Calculated properties

| compound | space group | system | method | result |
|---|---|---|---|---|
| BaCa2Mg2In2 | R-3m | (11-20) surface, 10.2 Å film | AM05 | work function Φ 2.46 eV |
| TiTaCr | Imma | - | DFT-r2SCAN | atomic volume 15.2 Å3/atom |
| Mg3Sc4Rh | P4/mmm | - | DFT-r2SCAN | cell parameter a 3.285 Å; cell length c 16.08 Å; ρ_calc 3.402 g/cm^3; average distance from each atom to its closest neighbor 3.014 Å; shortest nearest-neighbor distance 2.789 Å |
| HgCd₃BeS₅ | P1 | - | DFT-r2SCAN | CBM effective mass 0.17 m_e |
| Pd₃Tl₂Se₄ | Fmmm | Mg substitutional on Tl, 1 in 8 | optPBE-vdW | substitutional energy 0.52 eV |
| D03 AlFe₃ | - | Hf substitutional on Al, 1 in 8 | WC | near-Fermi-level density of states (DOS, window half-width ≈ 0.4 eV) 0.989 states/eV per atom; spin polarization near the Fermi level -33.66 %; total spin magnetic moment of the cell 47.43 μ_B; maximum local spin moment 2.382 μ_B |
| Cu₃Ag₇ | P4/mmm | - | EAM (force field) | lowest optical phonon frequency at Γ (imaginary shown as negative) 39.25 cm⁻¹ |
| Sc₆As₂S | C2/m | (110) slab, 10.6 Å film | DFT (LDA) | calculated Eg 0.00 eV |